Calculated properties

HfMnP [Pnma]
functional: r2SCAN + SOC
m$_{orb}$(Hf) for M ∥ a: -0.036 μB
m$_{orb}$(Mn) for M ∥ a: 0.058 μB
Hf orbital magnetic moment (spin quantization axis along c): -0.027 μB
Mn orbital magnetic moment (spin quantization axis along c): 0.049 μB

Co$_9$Mn$_2$Hf [R-3m]
functional: r2SCAN + SOC
Hf orbital magnetic moment (spin quantization axis along c): -0.023 μB
Mn orbital magnetic moment (spin quantization axis along c): 0.016 μB
m$_{orb}$(Hf) for M ∥ a: -0.046 μB
m$_{orb}$(Mn) for M ∥ a: 0.014 μB

Mn$_2$Sr$_3$O$_6$ [I4/mmm]
functional: r2SCAN + SOC
Mn orbital magnetic moment (spin quantization axis along [1 −1 0]): -0.002 μB

Fe$_4$HfP$_2$ [P4$_2$/mnm]
functional: r2SCAN + SOC
Hf orbital magnetic moment (spin quantization axis along c): -0.026 μB
Fe orbital magnetic moment (spin quantization axis along c): 0.072 μB
m$_{orb}$(Hf) for M ∥ a: -0.012 μB
m$_{orb}$(Fe) for M ∥ a: 0.061 μB

CrBaSeO$_6$ [C2]
functional: r2SCAN + SOC
Cr orbital moment for magnetization along [0.34 0.05 1]: -0.029 μB
Cr orbital moment for magnetization along [−0.05 1 −0.10]: -0.025 μB

FeMnOTe [P2$_1$/m]
functional: r2SCAN + SOC
Mn orbital moment for magnetization along [1 0 0.13]: -0.003 μB
Fe orbital moment for magnetization along [1 0 0.13]: 0.072 μB
Te orbital moment for magnetization along [1 0 0.13]: -0.004 μB
μ$_{orb}$ of Mn (spins ∥ b): 0.013 μB
μ$_{orb}$ of Fe (spins ∥ b): 0.065 μB
μ$_{orb}$ of Te (spins ∥ b): 0.009 μB

FeZrSc [C2/m]
functional: r2SCAN + SOC
μ$_{orb}$ of Sc (spins ∥ b): 0.003 μB
μ$_{orb}$ of Fe (spins ∥ b): 0.044 μB
Sc orbital moment for magnetization along [1 0 0.39]: 0.002 μB
Zr orbital moment for magnetization along [1 0 0.39]: -0.013 μB
Fe orbital moment for magnetization along [1 0 0.39]: 0.042 μB

Al$_4$Pd$_5$Ti [P4/mmm]
functional: r2SCAN + SOC
Ti orbital magnetic moment (spin quantization axis along c): -0.012 μB